First-principles data

an O vacancy with added N near the interface of amorphous SiO2 on amorphous InGaZnO4 (model 2) (1.2 Å into the amorphous InGaZnO4 from interface 1) was studied in HSE06 (remark: one site in one model; the defect moves or rebonds away from this site; a nearby site is lower; a lower state of another sort isn't counted; a lower structure may be missing; its depth differs with its charge; not checked against measurements), where its N binding energy at fixed charge state q = +2 (free-atom reference, positive = bound) equals 1.53 eV.

Within r2SCAN, an O vacancy with added N near the interface of amorphous Al2O3 on bixbyite In2O3(001) (2.4 Å into the bixbyite In2O3 from interface 1) (remark: one site in one model; includes a wider rearrangement of the stack; not checked against measurements) is found to have a N binding energy at fixed charge state q = +2 (free-atom reference, positive = bound) of 1.39 eV.

Within r2SCAN, oxygen vacancy with incorporated nitrogen near the interface between amorphous ZrO2 and the amorphous Al2O3 beneath it (0.1 Å from interface 1 on the amorphous Al2O3 side) (remark: one site in one model; a nearby site is lower; a lower state of another sort isn't counted; not checked against measurements) is found to have a N binding energy at fixed charge state q = 0 (free-atom reference, positive = bound) of 6.61 eV.

Within r2SCAN, an O vacancy with added N near the interface of Al2SiO5 on GaN(0001) (0.8 Å into the amorphous Al2SiO5 from interface 1, the Ga face, (0001), of GaN against Al2SiO5) (remark: one site in one model; a lower structure may be missing; not checked against measurements) is found to have a N binding energy at fixed charge state q = +2 (free-atom reference, positive = bound) of 2.40 eV, an Eb vs. free N atom (EF = EV of GaN, positive when bound) of 2.40 eV and an E_bind(N) (isolated-atom reference, exothermic positive, EF at midgap of GaN) of 3.50 eV.

oxygen vacancy with incorporated nitrogen near the interface of amorphous HfO2 on amorphous SiO2, model 2 (0.3 Å from interface 1 on the amorphous HfO2 side) was studied in HSE06 (remark: one site in one model; not checked against measurements), where its N binding energy at fixed charge state q = +1 (free-atom reference, positive = bound) equals 5.14 eV, its N binding energy at fixed charge state q = 0 (free-atom reference, positive = bound) equals 5.44 eV and its energy required to remove the N atom to a free atom, with the Fermi level at the CBM of amorphous HfO2 equals 8.50 eV.

the N-decorated V_O near the interface between amorphous Al2O3 and the (-201) face of β-Ga2O3 (0.7 Å from interface 2 on the amorphous Al2O3 side) was studied in r2SCAN (remark: one site in one model; a lower structure may be missing; includes a wider rearrangement of the stack; an unsure charge correction; not checked against measurements), where its binding energy (positive if bound) relative to a free N atom (Fermi level at the VBM of β-Ga2O3) equals 4.23 eV.

(V_O + N) near the interface of amorphous Al2O3 with overlying orthorhombic Hf0.5Zr0.5O2(100) (0.7 Å from interface 1 on the amorphous Al2O3 side) was studied in HISS (remark: one site in one model; the defect moves or rebonds away from this site; includes a wider rearrangement of the stack; not checked against measurements), where its N binding energy at fixed charge state q = +1 (free-atom reference, positive = bound) equals 3.83 eV.

oxygen vacancy with incorporated nitrogen near the interface between amorphous ZrO2 and the amorphous SiO2 beneath it (0.3 Å from interface 1 on the amorphous ZrO2 side) was studied in HISS (remark: one site in one model; not checked against measurements), where its N binding energy at fixed charge state q = +1 (free-atom reference, positive = bound) equals 4.06 eV, its N binding energy at fixed charge state q = 0 (free-atom reference, positive = bound) equals 4.91 eV and its energy required to remove the N atom to a free atom, with the Fermi level at the CBM of amorphous ZrO2 equals 8.42 eV.

Within r2SCAN, oxygen vacancy with incorporated nitrogen near the interface between amorphous HfO2 and the amorphous InGa3Zn2O8 beneath it (0.1 Å from interface 2 on the amorphous HfO2 side) (remark: one site in one model; the defect moves or rebonds away from this site; a lower structure may be missing; the passivant doesn't stay bonded at the defect; includes a wider rearrangement of the stack; its depth differs with its charge; not checked against measurements) is found to have an E_bind of N (isolated-atom reference, positive = stable against loss of the atom), EF at the amorphous InGa3Zn2O8 VBM of 4.31 eV.

an O vacancy with added N near the interface of amorphous La2O3 on amorphous HfO2 (0.5 Å into the amorphous HfO2 from interface 1) was studied in HISS (remark: one site in one model; a lower structure may be missing; includes a wider rearrangement of the stack; not checked against measurements), where its N binding energy at fixed charge state q = +2 (free-atom reference, positive = bound) equals 1.90 eV and its E_bind of N (isolated-atom reference, positive = stable against loss of the atom), EF at the amorphous La2O3 VBM equals 8.63 eV.